Computed values

r²SCAN run on an extra Ag atom in amorphous Al3O3N, charge 0, mean over cells' lowest sites (remark: a learned potential made the glass) finished: QB(Ag) = 0.01 e, N↑ − N↓ = 1 Bohr magnetons